Simulation summary

We ran r²SCAN with HSE06 band edges on a tantalum-on-zinc substitution in ZnInGaO$_4$ (R3m, No. 160) (remark: a further charge may be stable) and found that its highest stable charge is 3 e and its lowest stable charge is 2 e. When interstitial boron in Si$_2$CN$_4$ (Aea2, No. 41) is calculated with DD-RSH-CAM (remark: a lower state may be missing; a further charge may be stable; this method missed its lab check), the highest stable charge is 3 e. When a lanthanum-on-titanium substitution in cubic SrTiO$_3$ is calculated with DD-RSH-CAM (remark: this method missed its lab check), the highest stable charge is 1 e and the lowest stable charge is -1 e. When P on Sc's site in cubic Sc2O3 (Ia-3) (on the 8a site with 6 O neighbours at a mean 2.12 Å) is calculated with HSE06 hybrid DFT (remark: a further charge may be stable), the highest stable charge is 2 e and the lowest stable charge is 0.00 e. We ran DD-RSH-CAM on a zirconium-on-zinc substitution in zinc-blende ZnSe (F$\bar{4}$3m, No. 216) (remark: a further charge may be stable) and found that its highest stable charge is 2 e and its lowest stable charge is 0.00 e. When a carbon-on-zinc substitution in inverse spinel Zn$_2$SnO$_4$ (P4$_1$22, No. 91) (lattice site of multiplicity 4 and Wyckoff letter a, bonded to 6 O, bond lengths averaging 2.13 Å) is calculated with HSE06 hybrid DFT (remark: a lower state may be missing; a further charge may be stable), the highest stable charge is 2 e and the lowest stable charge is 0.00 e. We ran r²SCAN with HSE06 band edges on a lithium-on-aluminum substitution in wurtzite AlN (P6$_3$mc, No. 186) and found that its highest stable charge is 4 e and its lowest stable charge is -2 e. We ran DD-RSH-CAM on a nitrogen-on-selenium substitution in orthorhombic GeSe (remark: a charge may not be stable; this method missed its lab check) and found that its highest stable charge is 1 e. We ran HSE06 hybrid DFT on Y on Ga's site in α-Ga2O3 (R-3c) (remark: the carriers may be the host's own; a charge may not be stable; a further charge may be stable) and found that its highest stable charge is 2 e. When interstitial phosphorus in zinc-blende GeSi (F$\bar{4}$3m, No. 216) is calculated with HSE06 hybrid DFT (remark: a lower state may be missing; this method missed its lab check), the highest stable charge is 1 e and the lowest stable charge is -1 e. We ran HSE06 hybrid DFT on interstitial iron in cubic InP (F$\bar{4}$3m, No. 216) (remark: a lower state may be missing; a further charge may be stable; this method missed its lab check) and found that its highest stable charge is 2 e and its lowest stable charge is 0.00 e. When interstitial molybdenum in In$_3$AlAs$_4$ (P$\bar{4}$3m, No. 215) (alloy with ordered site occupancies) is calculated with DD-RSH-CAM (remark: a lower state may be missing; a charge may not be stable; a further charge may be stable; this method missed its lab check), the highest stable charge is 3 e. When a manganese-on-zirconium substitution in monoclinic ZrO$_2$ (P2$_1$/c, No. 14) is calculated with DD-RSH-CAM (remark: the carriers may be the host's own; a charge may not be stable; a further charge may be stable; this method missed its lab check), the highest stable charge is 3 e. We ran DD-RSH-CAM on a nitrogen-on-oxygen substitution in Dy$_2$O$_3$ (Ia$\bar{3}$, No. 206) (remark: a further charge may be stable; this method missed its lab check) and found that its highest stable charge is 3 e and its lowest stable charge is -1 e. We ran r²SCAN with HSE06 band edges on interstitial ruthenium in cubic BAs (remark: a lower state may be missing) and found that its highest stable charge is 1 e and its lowest stable charge is -1 e. We ran r²SCAN with HSE06 band edges on a scandium-on-titanium substitution in rutile TiO$_2$ (P4$_2$/mnm, No. 136) (remark: a charge may not be stable; a further charge may be stable; this method missed its lab check) and found that its highest stable charge is 1 e and its lowest stable charge is -1 e. We ran DD-RSH-CAM on a carbon-on-sulfur substitution in Ge$_4$Se$_3$S (P$\bar{1}$, No. 2) (alloy with ordered site occupancies) (remark: a further charge may be stable) and found that its highest stable charge is 0.00 e and its lowest stable charge is -2 e. When a molybdenum-on-lanthanum substitution in hexagonal La$_2$O$_3$ (P$\bar{3}$m1, No. 164) is calculated with DD-RSH-CAM (remark: the carriers may be the host's own; a charge may not be stable), the highest stable charge is 4 e. When an yttrium-on-scandium substitution in ScAl$_7$N$_8$ (Cm, No. 8) (alloy with ordered site occupancies) is calculated with HSE06 hybrid DFT, the highest stable charge is 1 e and the lowest stable charge is 0.00 e. We ran HSE06 hybrid DFT on a cerium-on-tungsten substitution in tungstenite (WS$_2$) (P6$_3$/mmc, No. 194) (remark: a lower state may be missing; not checked against measurements) and found that its highest stable charge is 0.00 e. When interstitial Al in 4H-SiC (P63mc) is calculated with r²SCAN with HSE06 band edges (remark: a lower state may be missing; a further charge may be stable), the highest stable charge is 3 e and the lowest stable charge is 1 e. We ran r²SCAN with HSE06 band edges on a boron-on-zirconium substitution in HfZrO$_4$ (P2$_1$, No. 4) (alloy with ordered site occupancies) (remark: a further charge may be stable; this method missed its lab check) and found that its highest stable charge is 3 e and its lowest stable charge is -1 e. We ran r²SCAN with HSE06 band edges on a platinum-on-silicon substitution in alpha-Si$_3$N$_4$ (Wyckoff position 6c, coordinated by 4 N at an average distance of 1.74 Å) and found that its highest stable charge is 2 e and its lowest stable charge is -4 e. We ran DD-RSH-CAM on Sn on B's site in zinc-blende BP (F-43m) (remark: a further charge may be stable; this method missed its lab check) and found that its highest stable charge is 1 e and its lowest stable charge is 0.00 e.